Q: What does EAM (force field) give for Pd5AgAu2 in Cmmm?
A: The bulk elastic modulus is 172 GPa.